Simulation summary

trigonal Sn<sub>4</sub>HfS<sub>6</sub>Se<sub>4</sub> (P3m1, no. 156), -0.75% (0001) biaxial strain | PET-OMat-S+D3(BJ) (machine-learned potential) (remark: without LO-TO splitting) | ω<sub>max</sub>(Γ) 351 cm-1
Cu2CdSnSTe3 (Cm), at 1.5 GPa | TM (remark: doubtful: the gap is so narrow that the bands may be crossed or inverted) | calculated minimum direct band gap 0.149 eV
ScBiAs2O8 (Pnc2) | DFT-LDA | atomic volume 12 A^3/atom
SrHfNiAs2 (I-4m2), on the lattice of SrTiNiAs2 | r2SCAN meta-GGA | frequency of the lowest Γ-point optical mode (negative values denote imaginary frequencies) 88.28 cm-1
BClBrI (P21/m), at 2 GPa | rVV10 | calculated minimum direct band gap 2.867 eV
tetragonal In<sub>2</sub>SnSe (indium tin selenide) (I-42d, no. 122) | GGA-PBEsol (remark: without LO-TO splitting) | ω<sub>max</sub>(Γ) 190 cm-1
CoPtSe4 (P2/m), -1.5% uniaxial strain along [010] | r2SCAN+rVV10 | DOS within ~0.2 eV of E<sub>F</sub> 0.305 states/eV per atom | strain energy 1.919 meV/atom | uniaxial tensile stress (negative in compression) -2.062 GPa
monoclinic Sn<sub>2</sub>HfGeO<sub>8</sub> (C2/m, no. 12), at the lattice parameters of HfTi<sub>2</sub>GeO<sub>8</sub> | TPSS | calculated minimum direct band gap 3.059 eV